First-principles data

## Pnma TiSi(110) on P-4m2 CdZnTe2(112) [zincblende (110)]
r2SCAN+rVV10 results
shortest film–substrate distance: 2.56 Å
interface dipole Δ: -0.29 eV

## Cu6Sn5(100)/zinc selenide (110)
r2SCAN+rVV10 results
shortest film–substrate distance: 2.41 Å
interface dipole Δ: -0.21 eV